First-principles data

Calculations on trigonal BiTe (bismuth monotelluride) in P-3m1, #164 with HSE06 yield a theoretical electronic band gap of 0.00 eV.
Calculations on cubic NbCoGe in F-43m, #216 with HSE06 with spin-orbit coupling yield a theoretical electronic band gap of 1.62 eV.
Calculations on monoclinic Ca3Ga2N4 in C2/c, #15 with HSE06 yield a theoretical electronic band gap of 3.18 eV.
With HSE06, we obtain for sulvanite-type copper vanadium telluride a theoretical electronic band gap of 1.15 eV.
Calculations on trigonal KCdAu3(CN)6 in P312, #149 with r2SCAN yield a theoretical electronic band gap of 2.39 eV.
Calculations on tetragonal Sr2ZrGeO6 in P4/mbm, #127 with HSE06 yield a theoretical electronic band gap of 3.99 eV.
Calculations on hexagonal NaBaP in P-62m, #189 with HSEsol yield a theoretical electronic band gap of 1.46 eV.
With PBE, we obtain for Tl2PbZrS4 in C2/c a theoretical electronic band gap of 0.98 eV.
Calculations on orthorhombic Rb2TiO3 (rubidium metatitanate) in Cmcm, #63 (non-spin-polarized) with r2SCAN+U yield a theoretical electronic band gap of 4.15 eV.
With r2SCAN+rVV10, we obtain for NbSCl3 in C2/c a theoretical electronic band gap of 1.17 eV.
With HSE06, we obtain for orthorhombic ordered Hg0.5Zn0.5F2 in Cmmm, #65 a theoretical electronic band gap of 3.40 eV.
Calculations on hexagonal MnRhAs in P-62m, #189 with r2SCAN+rVV10 yield a theoretical electronic band gap of 0.00 eV.
With r2SCAN, we obtain for orthorhombic Gd2BeO4 in Cmc2_1, #36 a theoretical electronic band gap of 4.13 eV.
With HSE06, we obtain for L-antimony(III) oxyfluoride a theoretical electronic band gap of 4.27 eV.
Calculations on CaBiCl2 in R-3m with r2SCAN+rVV10 yield a theoretical electronic band gap of 0.87 eV.
With HSE06, we obtain for monoclinic Na3OsO4(OH)2 in P2_1/m, #11 a theoretical electronic band gap of 2.19 eV.
With HSEsol, we obtain for hexagonal Na2Se2 (sodium diselenide) in P6_3/mmc, #194 a theoretical electronic band gap of 1.42 eV.
With HSE06, we obtain for rhombohedral MnUO4 (manganese uranate) in R-3m, #166 a theoretical electronic band gap of 2.43 eV.
Calculations on orthorhombic BaThO3 (barium thorate) in Imma, #74 with HSE06 yield a theoretical electronic band gap of 5.12 eV.
Calculations on Te2Se in P3m1 with HSE06 yield a theoretical electronic band gap of 0.69 eV.
With HSEsol, we obtain for tetragonal ordered Mg0.75Cd0.25Se in I-42m, #121 a theoretical electronic band gap of 2.98 eV.
With DD-r2SCANH with spin-orbit coupling, we obtain for rhombohedral TlSrPbTaO6 in R3, #146 a theoretical electronic band gap of 1.97 eV.
With HSE06, we obtain for rhombohedral LaB3O6 (lanthanum metaborate) in R3, #146 a theoretical electronic band gap of 7.22 eV.
With HSE06, we obtain for orthorhombic CsHgAlF6 in Imma, #74 a theoretical electronic band gap of 4.58 eV.